Computed values

tetragonal SnO$_2$ (P42/mnm) doped with 5.7×10²⁰ cm⁻³ Br (1.04% of the O sites), periodic array of neutral dopants, at the undoped r2SCAN lattice, site symmetry mm2 by r2SCAN (remark: not checked against measurements; another form is close in energy, and other methods may prefer it) -> mean Br nearest-neighbour bond length 2.448 Å, smallest first-neighbour distance around bromine 2.403 Å, maximum nearest-neighbor (NN) distance d$_{max}$ of Br 2.471 Å, deviation of the bromine position from the ideal site 0.10 Å, average nearest-neighbor distance of the replaced atom in the undoped crystal 2.064 Å, average linear lattice strain if the cell were allowed to relax 0.446 %
2H-MoTe$_2$ (space group P63/mmc) doped with 1.6×10²¹ cm⁻³ bromine occupying 6.25% of the tellurium sites, bulk layered crystal, periodic array of neutral dopants, at the undoped r2SCAN+rVV10 lattice, site symmetry m by r2SCAN+rVV10 (remark: not checked against measurements; another form is close in energy, and other methods may prefer it) -> mean Br nearest-neighbour bond length 2.654 Å, smallest first-neighbour distance around bromine 2.625 Å, maximum nearest-neighbor (NN) distance d$_{max}$ of Br 2.668 Å, deviation of the bromine position from the ideal site 0.15 Å, spin magnetic moment per dopant atom 1 μB, average nearest-neighbor distance of the replaced atom in the undoped crystal 2.722 Å